DFT results

formula & theory & metal–substrate distance [angstrom] \\
\hline
film of RuAl(110) on Sr-terminated orthorhombic perovskite-structured SrHfO$_{3}$(101) & r2SCAN+rVV10 & 2.24 \\